DFT results

Formula	Symmetry	Theory	Result
tetragonal ScHfZn$_4$	P4/mmm, tetragonal	r2SCAN	electronic density of states near the Fermi level (within about 0.2 eV) 0.611 states/eV per atom; directionally averaged bare plasma frequency 5.506 eV; ab-plane unscreened plasma frequency 5.680 eV; direction-averaged ρλ 10.24 10⁻¹⁶ Ω m²; product of resistivity and electron mean free path in the ab plane 9.624 10⁻¹⁶ Ω m²
CsAuZnTe2	Cmme	PBEsol	polycrystalline transverse sound velocity 0.876 km/s; Debye temperature from elastic wave velocities 91.45 K